First-principles data

We ran r2SCAN on the (100) surface of LiMnS2 (space group C2/m) and found that its surface energy per unit area is 0.49 J/m².